Calculated properties

crystal & case & functional & remark & result \\
\hline
bare AlN(10-10) surface & C atom (in C5H7O2; bonded to 3 H and C; C-C 1.49 Å) of reacted acetylacetone (enol) (split into C5H7O2 (on Al and N) and H (on N)), adsorbed at an areal density of 1.08/nm² & PBEsol ΔSCF on r2SCAN+rVV10 geometries & its lab check passed, but had no case like this; other products may be lower & core-level C 1s binding energy (from the vacuum level of the adsorbate-free surface, calibrated to one measured line) 289.54 eV \\
gas-phase reaction Ta(NEtMe)5 + H2O → Ta(NEtMe)4(OH) + HNEtMe & - & transition-state theory on PBE0-D3(BJ) & not checked against measurements; the reactants first form a complex; the barrier from the reactants' complex may be much higher & log10 of the rate per molecule in s⁻¹ under 100 Pa of the co-reactant (200 °C) 2.0; log10 of the rate per molecule in s⁻¹ under 100 Pa of the co-reactant (300 °C) 2.0; log10 of the rate per molecule in s⁻¹ under 100 Pa of the co-reactant (400 °C) 2.0 \\
the reaction Rh(EtCp)(chd)* → Rh(cyclo[CH2CHCHCHCHCH])(EtCp)* + H* on Rh(211) & chd: 1,3-cyclohexadiene & RPBE//rev-vdW-DF2 & this method puts whole depositions too far uphill; a bond is so stretched that an adsorbate may be little more than its pieces & reaction energy (each species adsorbed separately) -1.75 eV \\
gaseous Al(hfac)Cl2 & 10 Pa in 100 Pa of N2, hfac: hexafluoroacetylacetonate & unimolecular rate theory on PBE0-D3(BJ) & the same calculation in ωB97M-V missed its lab check on main-group rates; faster routes may be missing & log10 of an upper bound on the total one-step unimolecular decomposition rate in s⁻¹ (100 °C) -32.5; log10 of an upper bound on the total one-step unimolecular decomposition rate in s⁻¹ (200 °C) -21.3; log10 of an upper bound on the total one-step unimolecular decomposition rate in s⁻¹ (300 °C) -14.0; log10 of an upper bound on the total one-step unimolecular decomposition rate in s⁻¹ (400 °C) -8.9; temperature at which an upper bound on the total one-step unimolecular decomposition rate reaches 0.01 s⁻¹ 610 °C \\